Formula	Space group	Functional	Static dielectric constant κ
Sr2Mg2As3	C2/m	r2SCAN and r2SCAN+rVV10	14.7
Au3NbTe2Se2	Cmm2	r2SCAN and r2SCAN+rVV10	9.8